According to GGA-PBEsol, Y3Sb2Te (11-20) (space group P-3m1) (thickness t = 8.6 Å) has a work function of 3.63 eV.
At the HSE06 hybrid DFT level, a neutral Sr-on-Y antisite (6-fold site) in SrCaY4S8 (space group R3m) (28-atom cell) shows a computed widest gap near the Fermi level of 3.276 eV, a computed gap between filled and empty levels of 0.000 eV, a net spin moment of the cell of 1 μB and a largest spin moment on one atom of 0.141 μB.
According to DD-RSH-CAM, CsLiCdTe2 (space group I-4m2) has a computed band gap of 2.90 eV.
At the r2SCAN meta-GGA level, a Hf atom occupying a Zr lattice site (next to 6 C) in Zr8In2C3N3 (space group P-3m1) (1 out of 24) shows a lattice constant a of 3.320 Å, a lattice constant c of 25.50 Å, a mean distance from the doped site to its 6 nearest neighbours of 2.354 Å and a change in volume per atom of -0.198 %.
At the SG4 level, NaCdAs (001) (space group Pnma) (thickness t = 8.0 Å) (remark: doubtful: it includes the strain energy of another functional's geometry) shows a surface energy of 0.50 J/m².
According to OFR2, a neutral vacant Pd site in MgRhPdGa (space group F-43m) (supercell of 32 atoms) has a density of states within about 0.4 eV of the Fermi level of 0.358 states/eV per atom.
According to HSE12, an In atom occupying a Mg lattice site (13-fold site) in Mg6PtGa2 (space group P31m) (1 out of 36) has a density of states within about 0.4 eV of the Fermi level of 0.285 states/eV per atom.
At the GGA-PBEsol level, vacancy-ordered double perovskite K2TiCl6 (111) (space group Fm-3m) (thickness t = 16.9 Å) shows an ionization potential of 6.71 eV.
According to r²SCAN+rVV10, a Hg atom occupying an Al lattice site (next to 10 Al) in LaMnAl11 (space group P-1) (1 out of 22) has a substitution energy of 0.58 eV.
According to MACE-MPA-0 (machine-learned potential), Sc2PdCuAl4 (010) (space group Amm2) (thickness t = 10.3 Å) has a surface energy of 1.44 J/m².
According to HSE06 hybrid DFT, MgMnAu2 (110) (space group Fm-3m) (thickness t = 9.0 Å) has a net magnetic moment of 1.17 μB per atom.
According to MS1, YCuSTe (100) (space group P21/c) (thickness t = 12.4 Å) (remark: doubtful: it includes the strain energy of another functional's geometry) has a surface energy of 0.69 J/m².
At the r²SCAN+D3(BJ) level, a vanadium atom occupying a Pt lattice site in 1T-PtS2 (25% V-doped) shows a lattice constant a of 3.519 Å, a mean distance from the doped site to its 6 nearest neighbours of 2.395 Å and a change in volume per atom of -1.857 %.
According to GGA-PBEsol, an Al atom occupying a Mn lattice site in B2 NiMn (space group Pm-3m) (1 out of 16) has a density of states within about 0.4 eV of the Fermi level of 0.811 states/eV per atom, a spin polarisation near the Fermi level of -41.11 %, a net spin moment of the cell of 63.8 μB and a largest spin moment on one atom of 3.411 μB.
According to r²SCAN+SOC, BaCaLa (100) (space group P4/nmm) (thickness t = 9.8 Å) has a computed band gap of 0.00 eV.
At the HISS level, La2CuSi2 (space group C2/m) shows a computed band gap of 0.00 eV.
At the HSE06 hybrid DFT level, a film with its surfaces parallel to the (100) planes of Ag3Sn (film thickness ca. 9 Å, Miller–Bravais indices {11-20} in the hexagonal parent, Pd substitution at the outermost Ag positions) (remark: doubtful) shows a density of states within about 0.2 eV of the Fermi level of 0.299 states/eV per atom.
At the TM level, a Ge atom occupying a Sb lattice site (next to 4 Ga) in ordered In0.25Ga0.75Sb (space group Pmm2) (1 out of 16) shows a computed gap between filled and empty levels of 0.000 eV.
At the GGA-PBEsol level, Sr8Ca (100) (space group I4/mmm) (thickness t = 12.4 Å) shows a surface energy of 0.47 J/m².
According to PET-OMat-S (machine-learned potential), VMnFeGa (110) (space group F-43m) (thickness t = 4.0 Å) has a surface energy of 1.96 J/m².
At the WC level, a (001) film of GdP (about 8 Å thick, with Zr for the outermost Gd) shows a density of states within about 0.2 eV of the Fermi level of 0.429 states/eV per atom, a spin polarisation near the Fermi level of -7.86 % and a largest spin moment on one atom of 6.935 μB.
At the SevenNet-l3i5 (machine-learned potential) level, Zr4PtIn2Ga (space group I4/mmm) (remark: doubtful: it relaxed to a cell whose proportions differ from the given one's by over 8%) shows a formation energy of -0.53 eV per atom.
At the HSE12 level, In3Al2N2P3 (11-20) (space group R3m) (thickness t = 3.8 Å) shows an ionization potential of 6.39 eV.
At the mBEEF level, a Si atom occupying a Ga lattice site in Co2Ga2Sn (space group P-3m1) (25% Si-doped) shows a density of states within about 0.4 eV of the Fermi level of 0.571 states/eV per atom.
At the r2SCAN meta-GGA level, a Cd atom occupying a Zn lattice site in Pd2NiZn (space group P4/mmm) (1 out of 8) (remark: doubtful: the cells may be in different spin or electronic states, so their differences needn't come from the stated change) shows a lattice constant a of 4.271 Å, a lattice constant c of 2.973 Å, a mean distance from the doped site to its 8 nearest neighbours of 2.677 Å and a change in volume per atom of 2.171 %.
At the HSE06 hybrid DFT level, Sc4NiCu2Ga (11-20) (space group R-3m) (thickness t = 9.1 Å) (remark: doubtful: it includes the strain energy of another functional's geometry) shows a surface energy of 1.30 J/m².
According to r2SCAN meta-GGA, neutral interstitial C in Ta2V2CN3 (space group P3m1) (supercell of 32 atoms) has a density of states within about 0.4 eV of the Fermi level of 0.535 states/eV per atom.
At the rMS-RPBEl level, a neutral Ge vacancy in Ca2Zn2SiGe (space group P-6m2) (24-atom cell, from the pure elements) (remark: doubtful: it includes the strain energy of another functional's geometry) shows a formation energy of 2.06 eV.
At the DFT-LDA level, KNi2TeSe (space group Cmcm) (remark: doubtful: it includes the strain energy of another functional's geometry) shows a formation energy of -0.48 eV per atom.
According to HSE06 hybrid DFT, Hf5Ru4In (space group P4/mmm) (remark: doubtful: it includes the strain energy of another functional's geometry) has a formation energy of -0.80 eV per atom.
At the DD-PBE0 level, a Rh atom occupying a Si lattice site (site 5 of 5) in SiC (space group P3m1) (1 out of 20) (remark: doubtful) shows a computed widest gap near the Fermi level of 0.821 eV, a net spin moment of the cell of 0.986 μB and a largest spin moment on one atom of 0.475 μB. In experiments on undoped SiC (phase not stated), the band gap is 2.3 eV (298 K, one of two polymorphs).
According to r2SCAN meta-GGA, ScGa2F9 (space group P-3m1) (remark: doubtful: two programs disagree under PBEsol) has a hole mass (harmonic mean over directions) of 2.904 m_e, a Poisson's ratio (Hill average) of 0.298 and a longitudinal speed of sound in a polycrystal of 7.454 km/s.